formula & space group & system & method & remark & result \\
\hline
cubic CdZrF$_6$ (cadmium hexafluorozirconate) & Fm-3m, #225 & (001) facet, 16.9 Å thick layer & r2SCAN+rVV10 & - & calculated band-gap energy 6.4 eV \\
2H-NbS2 & P63/mmc & Sc substituting for Nb, 12.5% Sc & rVV10 & - & electronic DOS in a window of about ±0.4 eV centered on the Fermi energy 0.629 states/eV per atom \\
rhombohedral Hf$_4$O & R-3, #148 & neutral vacancy on the hafnium sublattice (14-fold site), 30-atom supercell & BEEF-vdW & doubtful: the moment doesn't fit the electron count, so bands are partly filled on this k-mesh & total spin magnetic moment of the cell 0.592 Bohr magnetons; max. atomic spin moment m$_s$ 0.098 Bohr magnetons \\
orthorhombic Sn$_2$CaS$_5$ & Pmmn, #59 & ultrathin sheet, layer count 1 & GW (G0W0@PBEsol) & - & calculated band-gap energy 3.2 eV \\
Mn5Si3-type Zr$_5$Si$_3$ & P6$_3$/mcm, #193 & bismuth substitutional on zirconium (8-fold site), with 10% bismuth & rSCAN & - & electronic DOS in a window of about ±0.4 eV centered on the Fermi energy 0.619 states/eV per atom \\
trigonal PtLaI & P-3m1, #164 & - & vdW-DF-cx & - & enthalpy of formation -1.5 eV per atom \\
4Hb-tantalum(IV) sulfide & - & gadolinium substitutional on tantalum (site 2 of 2), with 6.25% gadolinium & HSEsol & - & max. atomic spin moment m$_s$ 7.040 Bohr magnetons \\
orthorhombic PtCo$_5$MoTa & Amm2, #38 & - & PBEsol & - & electronic DOS in a window of about ±0.4 eV centered on the Fermi energy 0.868 states/eV per atom; spin polarisation near the Fermi level -7.03 %; max. atomic spin moment m$_s$ 0.493 Bohr magnetons \\
Pt2Al3 & P-3m1 & As substituting for Pt, 1 in 18 & r2SCAN & - & ΔE$_{sub}$ 3.6 eV \\
monoclinic Pd$_2$PtSrAs & C2/m, #12 & yttrium substitutional on strontium, site fraction 1/6 & r2SCAN+SOC & - & electronic DOS in a window of about ±0.4 eV centered on the Fermi energy 0.442 states/eV per atom \\
TlMnAsI6 & P312 & neutral As-on-I antisite, 27-atom cell & vdW-DF2 & - & calculated gap between the highest occupied and lowest unoccupied levels 0.268 eV \\
orthorhombic ZnHgSSe(110) surface & P222$_1$, #17 & 16.3 Å thick layer & HSE06 & - & average nearest-neighbor distance 2.415 Å; vertical distance between the film's topmost and bottommost nuclei 15.04 Å; separation of the closest pair of atoms 2.275 Å \\
PtAuB2 & F222 & - & LDA & - & calculated band-gap energy 0.0 eV \\
rhombohedral PdIr$_2$Y$_4$(0001) surface & R-3m, #166 & 15.6 Å thick layer & PBEsol & - & work function 2.6 eV \\
Hf5TiRh4 & P4/mmm & - & HSEsol & - & electronic DOS in a window of about ±0.2 eV centered on the Fermi energy 0.604 states/eV per atom \\
monoclinic Ga$_2$In$_2$N$_3$As & Cm, #8 & neutral fluorine at an interstitial site, 32-atom supercell & HSE06 & - & electronic DOS in a window of about ±0.4 eV centered on the Fermi energy 0.056 states/eV per atom \\
orthorhombic W$_4$VSi$_{10}$ & Fmmm, #69 & neutral vacancy on the silicon sublattice (next to 5 Si, 1 V and 4 W), 45-atom supercell & r2SCAN & - & electronic DOS in a window of about ±0.4 eV centered on the Fermi energy 0.319 states/eV per atom \\
rhombohedral SnCaGeP$_2$ & R3m, #160 & - & HSE06 & doubtful: it includes the strain energy of another functional's geometry & E$_{mix}$ (ref. CaGe$_2$P$_2$ and CaSn$_2$P$_2$, both R-3m) 4.689 meV atom⁻¹ \\
Pd3Cu3Au2 & Cmmm & - & r2SCAN & - & electronic DOS in a window of about ±0.4 eV centered on the Fermi energy 0.479 states/eV per atom \\
SrNiGe3 & I4mm & - & r2SCAN & - & electronic DOS in a window of about ±0.2 eV centered on the Fermi energy 0.326 states/eV per atom \\
tetragonal AgLaF$_4$ & P4/mmm, #123 & - & HSE06 & - & calculated minimum direct band gap 4.905 eV \\
tetragonal Pd$_5$ZrCa$_4$ & P4/mmm, #123 & - & r2SCAN+D3(BJ)-ATM & doubtful & electronic DOS in a window of about ±0.2 eV centered on the Fermi energy 0.378 states/eV per atom \\
Sc4AsSbBi2 & P2/m & Te substituting for Sb, 1 in 4 & LDA & - & electronic DOS in a window of about ±0.4 eV centered on the Fermi energy 0.281 states/eV per atom \\
TaNbMoP3 & Amm2 & Zr substituting for Nb, 1 in 5 & r2SCAN & - & ΔE$_{sub}$ -0.4 eV \\